Calculated properties

With DFT (r2SCAN), we obtain for a neutral vacancy on the Sc sublattice (V(Sc)) (site 2 of 3) in Al2N6Sc3Y (P3m1) (calculated in a cell of 48 atoms) a mean outward shift of the defect site's first shell of neighbours of 0.101 Å and a largest shift of a host atom of 0.122 Å.
Calculations on neutral interstitial C (C(i)) in orthorhombic ditungsten carbide (calculated in a cell of 24 atoms) with DFT (LDA) yield a density of states within about 0.4 eV of the Fermi level of 0.489 states/eV per atom.